According to r2SCAN+rVV10, a freestanding (001)-oriented HfO₂ thin film 6 cation layers thick, cut from the ferroelectric orthorhombic Pca2_1 phase (polar axis c, with 2 HF taken up on each face per 26 Å² cell, faces named by its polarization as cut) (remark: not checked against measurements; the film left that phase as it relaxed, and what it became depends on the search) has a relative change in interlayer spacing from the bulk value for cation layers 1 and 2 (layer 1 at the positive face of the polarisation) of 10.7 %, a relative change in interlayer spacing from the bulk value for cation layers 2 and 3 (layer 1 at the positive face of the polarisation) of -8.0 %, a relative change in interlayer spacing from the bulk value for cation layers 3 and 4 (layer 1 at the positive face of the polarisation) of 11.8 %, a relative change in interlayer spacing from the bulk value for cation layers 4 and 5 (layer 1 at the positive face of the polarisation) of -8.1 % and a relative change in interlayer spacing from the bulk value for cation layers 5 and 6 (layer 1 at the positive face of the polarisation) of 10.9 %. At the r2SCAN+rVV10 level, a t-Hf₀.₅Zr₀.₅O₂ (112) slab in vacuum (P42/nmc, 4 cation layers) (indexed on a 3.6 × 3.6 × 5.2 Å cell, Hf and Zr in alternate planes, bare) (remark: this method missed its lab check; the film left that phase as it relaxed, and what it became depends on the search) shows a (d_1,2 − d_bulk)/d_bulk for cation planes numbered from the surface (mean over both sides of the slab) of -35.8 % and a (d_2,3 − d_bulk)/d_bulk for cation planes numbered from the surface (mean over both sides of the slab) of 41.9 %.